{"compound": "quadruple perovskite CaCu3Mn4O12", "space_group": "Im-3", "system": "(100) surface, ending in 2 O over 2 O and 4 Mn, from the bulk band edges", "method": "DFT-r2SCAN", "E_vac − E_CBM [eV]": 6.00}
{"compound": "V2Gd2O7", "space_group": "C2", "system": "(001) surface plane, top layer V, then O, from the bulk band edges", "method": "DFT-HSE06", "E_vac − E_CBM [eV]": 2.65}
{"compound": "PrKSiS4", "space_group": "P21", "system": "(10-1) surface plane, top layer Pr, then S, from the bulk band edges", "method": "r2SCAN+rVV10", "remark": "4f levels left out", "E_vac − E_CBM [eV]": 2.37}
{"compound": "Ba2SrMoO6", "space_group": "C2/m", "system": "(11-1) surface, ending in O over 2 Ba, from the bulk band edges", "method": "DFT-r2SCAN", "E_vac − E_CBM [eV]": 1.72}
{"compound": "defect chalcopyrite manganese gallium selenide", "system": "(100) surface plane, top layer half a plane of Se, then MnGa2, from the bulk band edges", "method": "DFT-HSE06", "E_vac − E_CBM [eV]": 4.33}
{"compound": "ScCuBaSeS2", "space_group": "Cmcm", "system": "(130) surface plane, top layer Cu, then Ba, from the bulk band edges", "method": "DFT-r2SCAN", "E_vac − E_CBM [eV]": 2.81}
{"compound": "bismuth triselenide", "space_group": "P21/m", "system": "(101) surface plane, top layer Bi2Se3, then Bi2Se3, from the bulk band edges", "method": "DFT-HSE06", "E_vac − E_CBM [eV]": 4.09}
{"compound": "Na2CN2", "space_group": "C2/m", "system": "(001) surface, ending in Na over N, from the bulk band edges", "method": "DFT-r2SCAN", "E_vac − E_CBM [eV]": -0.34}
{"compound": "chalcopyrite silver gallium diselenide", "system": "(110) surface plane, top layer Se, then AgGa, from the bulk band edges", "method": "DFT-r2SCAN", "E_vac − E_CBM [eV]": 4.82}
{"compound": "ordered BeGe0.5Si0.5N2", "space_group": "I-4", "system": "(110) surface plane, top layer BeGeN2, then BeSiN2, from the bulk band edges", "method": "DFT-HSE06", "E_vac − E_CBM [eV]": 2.46}
{"compound": "ZnBeTe2", "space_group": "Pmn21", "system": "(010) surface, ending in BeTe over BeTe, from the bulk band edges", "method": "r2SCAN+rVV10", "E_vac − E_CBM [eV]": 3.18}
{"compound": "La3WO9B", "space_group": "P63", "system": "(10-10) surface plane, top layer 2 O, then O, from the bulk band edges", "method": "DFT-r2SCAN", "E_vac − E_CBM [eV]": 3.44}
{"compound": "CdCs3Cl5", "space_group": "I4/mcm", "system": "(110) surface plane, top layer CsCl2, then Cs2Cd2Cl4, from the bulk band edges", "method": "r2SCAN+rVV10", "E_vac − E_CBM [eV]": 1.95}
{"compound": "Cs2RbFe(CN)6", "space_group": "P21/c", "system": "(001) surface, ending in N (out of CsN) over Cs (out of CsN) and C, from the bulk band edges", "method": "DFT-HSE06", "E_vac − E_CBM [eV]": 3.73}
{"compound": "Zn3Rb2S4", "space_group": "Ibam", "system": "(001) surface plane, top layer half a plane of Rb, then 2 S, from the bulk band edges", "method": "DFT-r2SCAN", "E_vac − E_CBM [eV]": -0.51}
{"compound": "ordered Mg0.5Cd0.5Te0.75Se0.25", "space_group": "C2", "system": "(11-1) surface plane, top layer MgCdTeSe, then CdTe, from the bulk band edges", "method": "r2SCAN+rVV10", "E_vac − E_CBM [eV]": 3.97}
{"compound": "ordered CuIn0.5Al0.5Te2", "space_group": "I-4", "system": "(101) surface plane, top layer Cu, then Te, from the bulk band edges", "method": "r2SCAN+rVV10", "E_vac − E_CBM [eV]": 3.92}
{"compound": "chalcopyrite zinc tin arsenide", "system": "(001) surface plane, top layer half a plane of As, then ZnSn, from the bulk band edges", "method": "r2SCAN+rVV10", "E_vac − E_CBM [eV]": 4.69}
{"compound": "Na2Cu2Si4O11", "space_group": "P-1", "system": "(001) surface, ending in O over Cu, from the bulk band edges", "method": "DFT-r2SCAN", "E_vac − E_CBM [eV]": 4.45}
{"compound": "aluminium arsenate", "space_group": "I-4", "system": "(112) surface plane, top layer half a plane of O, then 2 O and AlAs, from the bulk band edges", "method": "DFT-HSE06", "E_vac − E_CBM [eV]": 4.30}
{"compound": "RuGaF6", "space_group": "R-3", "system": "(01-12) surface plane, top layer F, then 2 F, from the bulk band edges", "method": "DFT-r2SCAN", "E_vac − E_CBM [eV]": 6.52}
{"compound": "ordered BaHf0.125Ti0.875O3", "space_group": "I4mm", "system": "(110) surface plane, top layer half a plane of O, then Ba4Ti4O4, from the bulk band edges", "method": "DFT-r2SCAN", "E_vac − E_CBM [eV]": 3.02}
{"compound": "Nd(NH2SO3)3·2H2O", "space_group": "P-1", "system": "(010) surface, ending in 3 H over NH2O, O, N, O, H, HSO, O, S, O and NHSO, from the bulk band edges", "method": "DFT-HSE06", "remark": "4f levels left out", "E_vac − E_CBM [eV]": 0.61}
{"compound": "GaHo3O6", "space_group": "Cmc21", "system": "(110) surface plane, top layer O, then Ho, from the bulk band edges", "method": "DFT-HSE06", "remark": "4f levels left out", "E_vac − E_CBM [eV]": 1.00}